pristine W(110), surface W atom (bonded to H and 10 W; level with the adsorbate-free surface's top heavy atom; one of 3 alike) beside the adsorbed product of the step Me* → CH2* + H* (earlier: Me is adsorbed alone), at a coverage of 0.88/nm²
functional: r2SCAN ΔSCF on r2SCAN+rVV10 geometries
remark: its lab check passed, but had no case like this; the product may have lower forms
W 4f7/2 core-level binding energy relative to EF (calibrated against one experimental peak): 31.24 eV
W 4f7/2 core-level shift with respect to the substrate line: -0.15 eV
W 4f7/2 CLS in the initial-state approximation, relative to the substrate peak: 0.07 eV
final-state term of ΔEB(W 4f7/2) relative to the substrate peak: -0.22 eV